DFT results

compound; symmetry; case; method; result
Ti2Na2As2O; I4/mmm; double counting: fixed, kelvin: 600; PBEsol+DMFT at 600 K with a fixed double counting, paramagnetic; "DMFT gap in the paramagnetic phase 0.0 eV; ratio of the DMFT effective mass to the band mass 1.5; Sommerfeld coefficient γ per formula unit from DMFT 14.5 mJ/(mol K²); maximum persistent local magnetic moment along one axis in the paramagnetic state (DMFT) 0.4 μB; largest equal-time local moment along one axis in DMFT 1.52 μB"
CrMn2I3Br4; C2/m; -; r2SCAN+rVV10; "largest atom-resolved magnetic moment 4.47 μB; magnetisation μ0M 0.48 T; energy gain of the FM state over the most stable alternative spin configuration 2.7 meV per magnetic atom"